Computed values

According to DD-RSH-CAM, Au substituting for Si in zinc-blende Ge0.5Si0.5 (space group F-43m, #216) has a shortest Au–Ge separation, defect charge +1 of 2.45 Å, a distance of the Au atom from the lattice site, charge +1 of 0.15 Å, a shortest Au–Ge separation, defect charge 0 of 2.43 Å, a distance of the Au atom from the lattice site, charge 0 of 0.11 Å, a shortest Au–Ge separation, defect charge -1 of 2.42 Å and a distance of the Au atom from the lattice site, charge -1 of 0.06 Å.